Simulation summary

Calculations on an O atom (bonded to 3 In and 1 Zn; 3.03 Å from the defect) at an O vacancy (charge +2; the missing O was bonded to 1 In, 1 Ga and 2 Zn; nearest metals Zn at 2.2 Å, Zn at 2.4 Å, In at 2.4 Å, Ga at 3.0 Å and In at 3.6 Å) in InGaZnO4 with an amorphous structure with DFT-r2SCAN (remark: such values missed their lab check; a learned potential made the glass; includes a lasting rearrangement of the glass; the sign means little, as η is near 1) yield an electric quadrupole coupling constant C_Q of the O-17 nucleus of -1.14 MHz and an asymmetry parameter η of the electric field gradient tensor of 0.98.